compound  space group  system  functional  remark  specific surface energy [J m⁻²]
rhombohedral Sc4IrCoNi2 (11-20)  R-3m, no. 166  t_film = 6.6 Å  PBEsol  -  1.71
tetragonal Ti2RuNiSb2 (110)  I-42d, no. 122  t_film = 4.2 Å  PBEsol  -  1.68
Ca2PtAu  P21/m  (110) surface, 10.2 Å film  PET-MAD-S 1.6 (machine-learned potential)  -  1.03
Li2ZnSi  F-43m  (110) surface, 8.5 Å film  SevenNet-l3i5 (machine-learned potential)  -  0.42
hexagonal SrAs (11-20)  P-6m2, no. 187  t_film = 12.0 Å  optB88-vdW  doubtful: it includes the strain energy of another functional's geometry  0.95
tetragonal CoNbGe2 (100)  P4/nmm, no. 129  t_film = 9.2 Å  r2SCAN  -  1.94
CuAl4  R-3m  (11-20) surface, 11.2 Å film  EAM (force field)  -  1.13
orthorhombic MgCd2STe2 (010)  Imm2, no. 44  t_film = 13.2 Å  PBEsol  -  0.27
tetragonal Sn5SSe4 (001)  I4/mmm, no. 139  t_film = 14.8 Å  LDA  doubtful: it includes the strain energy of another functional's geometry  0.40
trigonal HfTiInN (11-20)  P-3m1, no. 164  t_film = 7.9 Å  HSE12  doubtful: it includes the strain energy of another functional's geometry  1.84
orthorhombic MoPt2 (110)  Immm, no. 71  t_film = 9.0 Å  PBEsol  -  2.30
tetragonal TaW5Mo4 (110)  P4/mmm, no. 123  t_film = 4.5 Å  rev-vdW-DF2  doubtful: it includes the strain energy of another functional's geometry  3.29